DFT results

formula, symmetry, method, strongest infrared line [cm-1], strongest infrared line's intensity [km/mol], total infrared intensity [km/mol], highest polar longitudinal frequency [cm-1]
trigonal SrPdIrO6, "P-31c, no. 163", r2SCAN and HSE06, 504, 5097, 8099, 678
trigonal AgZnInF6, "P-31c, no. 163", r2SCAN, 341, 658, 1730, 492
triclinic AlVO4, "P-1, no. 2", r2SCAN, 732, 772, 5941, 1084
monoclinic Mn(H2PO4)2·2H2O, "P2_1/c, no. 14", r2SCAN+U+rVV10 and HSE06, 2994, 5592, 27522, 3410
trigonal CaFeTeO6, "P312, no. 149", r2SCAN+U and PBEsol+U, 479, 3206, 6676, 698
stannite-type CuZn2GaSe4, -, r2SCAN, 210, 366, 1287, 260
monoclinic CrI2, "C2/m, no. 12", r2SCAN+U+rVV10 and HSE06, 209, 120, 217, 243
Ba2Ag2Se3, C2/m, r2SCAN+rVV10 and r2SCAN, 127, 250, 1095, 182
monoclinic BaSnO2, "P2_1/c, no. 14", r2SCAN, 495, 653, 3000, 619
CaBe2P2, P-3m1, r2SCAN, 465, 1773, 3286, 569
Sr2MnHfO6, C2/m, r2SCAN+U and HSE06, 559, 1954, 13387, 774
cubic SnSe2, "Fd-3m, no. 227", r2SCAN+rVV10 and r2SCAN, 153, 560, 718, 245